{"formula": "zirconium diffusion along the CSL heterointerface of Cu(111) and Al-terminated α-phase Al2O3(0001)", "case": "matched at 13:4 surface cells, rotated by 13.9°, Al2O3 strained by -4.2% and -4.2%", "xc": "GGA-PBEsol", "remark": "the same calculation in r2SCAN missed its lab check; an idealized interface; metastable, as the host can rebuild around the defect; the cell's two interfaces act on each other across the thin layer", "Em(Zr_i) along [-101], interstitial or interstitialcy [eV]": 1.53, "Em(Zr_i) along [1-21], interstitial or interstitialcy [eV]": 1.53}